Computed values

DFT-r2SCAN gives a (010)-oriented C54 titanium digermanide surface [Fddd] (6.4 Å thick film) a density of states within about 0.2 eV of the Fermi energy of 0.445 states/eV per atom.
DFT-HSE06 gives tetragonal Ti<sub>5</sub>MnRh<sub>4</sub> [P4/mmm] a density of states within about 0.2 eV of the Fermi energy of 0.426 states/eV per atom.
HSE12s predicts that a (110)-oriented tetragonal Hf<sub>2</sub>Zr<sub>3</sub>C<sub>2</sub>N<sub>3</sub> surface [I4/mmm] (9.2 Å thick film) has a density of states within about 0.2 eV of the Fermi energy of 0.167 states/eV per atom.
DFT-HSE06 predicts that a (100)-oriented orthorhombic Ti<sub>3</sub>Ru surface [Immm] (9.2 Å thick film) has a density of states within about 0.2 eV of the Fermi energy of 0.812 states/eV per atom.